{"compound": "In₃GaAs₂Sb₂", "space_group": "R3m, rhombohedral", "system": "[11-20] axis strained uniaxially by +1%", "method": "r2SCAN+D3(BJ)", "remark": "doubtful: so small a gap may close between the k-points", "theoretical VBM–CBM gap [eV]": 0.0}